BaSr$_{2}$Y$_{6}$O$_{12}$ (#174), (10$\bar{1}$0) facet, top layer 2 O, then BaY$_{2}$, from the bulk band edges by r²SCAN => ionization potential 6.2 eV
Ba$_{3}$Al$_{4}$O$_{9}$ (#2), Cl-for-O substitution, 2i site, fractional coordinates 0.04, 0.79, 0.37, growth regime where this defect forms most readily by r2SCAN with HSE06 band edges (remark: further charges may be stable) => E$_{f}$(q = +1, E$_{F}$ = E$_{VBM}$) -2.01 eV, E$_{f}$(q = -1, E$_{F}$ = E$_{VBM}$) 8.10 eV
ScGeSbO6 (P42nm), Sb on Ge's site, in the growth that favours it most by r2SCAN with HSE06 band edges (remark: further charges may be stable) => defect formation energy at mid-gap -0.76 eV
Ba2InO3F (P4/nmm), (100) surface, ending in Ba2InO3F over Ba2InO3F, from the bulk band edges by r²SCAN => ionization potential 3.9 eV